Computed values

* CsCuGaF$_{6}$ (space group Imma): r2SCAN+U magnitude of the Cu quadrupole coupling constant 158 MHz, highest ν$_{NQR}$(Cu) 78.8 MHz, gallium electric field gradient (V$_{zz}$) 5.41 ×10²¹ V/m², asymmetry parameter of the electric field gradient at Ga 0.06, magnitude of the Ga quadrupole coupling constant 22.4 MHz, highest ν$_{NQR}$(Ga) 11.2 MHz
* Sc$_{3}$PdGa (space group Cmcm): r2SCAN magnitude of the Ga quadrupole coupling constant 5.37 MHz, highest ν$_{NQR}$(Ga) 2.69 MHz
* LaMnAgSi$_{2}$ (space group I$\bar{4}$m2): r2SCAN magnitude of the Mn quadrupole coupling constant 18.9 MHz, highest ν$_{NQR}$(Mn) 5.68 MHz, silver electric field gradient (V$_{zz}$) -0.36 ×10²¹ V/m², asymmetry parameter of the electric field gradient at Ag 0.00, silicon electric field gradient (V$_{zz}$) -2.46 ×10²¹ V/m², asymmetry parameter of the electric field gradient at Si 0.88
* Mg$_{2}$Ir$_{5}$B$_{2}$P (space group P4/mbm): r2SCAN magnitude of the B quadrupole coupling constant 0.317 MHz, highest ν$_{NQR}$(B) 0.177 MHz, phosphorus electric field gradient (V$_{zz}$) 1.91 ×10²¹ V/m², asymmetry parameter of the electric field gradient at P 0.00